Calculated properties

Crystal & Symmetry & System & Method & Remark & Result \\
\hline
AgCuAl$_{4}$ & P3m1 & - & LDA & doubtful & density of states within about 0.2 eV of the Fermi level 0.344 states/eV per atom \\
SrMgCu$_{2}$Ge$_{2}$ & P$\bar{3}$m1 & - & PBEsol+SOC & - & density of states within about 0.2 eV of the Fermi level 0.413 states/eV per atom \\
TiNbN2 & Pmm2 & - & r2SCAN+SOC & - & density of states within about 0.2 eV of the Fermi level 0.586 states/eV per atom; mean Fermi velocity 2.865 10⁵ m/s \\
Nb$_{3}$Ti$_{2}$Mo & Amm2 & using the Nb$_{3}$W$_{2}$Mo cell parameters & GGA-PBEsol & - & density of states within about 0.2 eV of the Fermi level 1.578 states/eV per atom; Drude plasma energy (mean over directions) 5.428 eV; resistivity times mean free path, ρλ (mean over directions) 5.812 10⁻¹⁶ Ω m² \\